First-principles data

Nb₂MoNi intermetallic (P4/mmm) | DFT-LDA | calculated band-gap energy: 0.0 eV
TiMo (Pm-3m) | MN15-L | calculated band-gap energy: 0.0 eV
HfWS4 (P21), (100) surface, 11.3 Å film | HSEsol (remark: doubtful: the gap is so narrow that the bands may be crossed or inverted) | calculated band-gap energy: 0.1 eV
Cu₄TiGeSe₆ (Cm) | HSE06 hybrid DFT | calculated band-gap energy: 0.7 eV
Ti2BN (Cmcm), (100) surface, 7.8 Å film | r2SCAN meta-GGA | calculated band-gap energy: 0.0 eV
scandium palladium arsenide (ScPd₄As₂) (P4₂/mnm), (0 0 1) face, 4.0 Å thick film | r2SCAN meta-GGA | calculated band-gap energy: 0.0 eV
vanadium ditelluride (R3m), two-dimensional (2D) nanosheet, thickness 1 layer | r2SCAN+D3(BJ)+SOC | calculated band-gap energy: 0.2 eV
manganese iron germanide (Mn₂FeGe) (F4̄3m) | HISS | calculated band-gap energy: 0.0 eV
La₄AgIn intermetallic (P4/mmm), (1 1 0) face, 11.1 Å thick film | HSE06 hybrid DFT | calculated band-gap energy: 0.0 eV
MoFe2Pt3 (P4/mmm), (110) surface, 3.8 Å film | PBEsol+DMFT | calculated band-gap energy: 0.0 eV
ordered Cs₀.₅Rb₀.₅Se₃ (P1) | GW (G0W0 from r2SCAN) | calculated band-gap energy: 2.5 eV
calcium tin telluride (Ca₄SnTe₅) (I4/mmm) | HSE06 hybrid DFT | calculated band-gap energy: 1.2 eV
RbZnP (P63/mmc), (11-20) surface, 4.1 Å film | r2SCAN+D4 | calculated band-gap energy: 1.7 eV
Sn₂GeTeSe₃ (Cm) | HSE06 hybrid DFT | calculated band-gap energy: 0.0 eV
francium tin iodide (Fr₂SnI₄) (I4/mmm), (1 0 0) face, 12.3 Å thick film | HISS | calculated band-gap energy: 2.1 eV
Pd8AuSn2 (Immm), (010) surface, 10.8 Å film | MVS | calculated band-gap energy: 0.0 eV
La₂PdAl₆ intermetallic (P3̄m1), (101̄0) face, 15.7 Å thick film | HSE06 hybrid DFT | calculated band-gap energy: 0.0 eV
UPt intermetallic (R3̄m), (112̄0) face, 5.7 Å thick film | DFT-LDA | calculated band-gap energy: 0.0 eV; vs lab value: bulk UPt (phase not stated): band gap = 0 eV (a metal, no gap)
BiTeSe₄ (P2/m), two-dimensional (2D) nanosheet, thickness 1 layer | DFT-LDA | calculated band-gap energy: 0.0 eV
CaZnTa₂N₂O₄ (I4̄2m) | r2SCAN50 | calculated band-gap energy: 5.1 eV
Pb₆SeS₅ (P6̄2m) | HSE06 hybrid DFT | calculated band-gap energy: 0.3 eV
Hf₂Zr₂V₃Fe₃W₂ (R3m) | DFT (PBEsol) | calculated band-gap energy: 0.0 eV
Rb2K2BeAs2 (R-3m) | r2SCAN meta-GGA | calculated band-gap energy: 1.1 eV
rubidium sodium chromium fluoride (Rb₂NaCrF₆) (Fm3̄m), (1 1 0) face, 8.9 Å thick film | HISS | calculated band-gap energy: 6.4 eV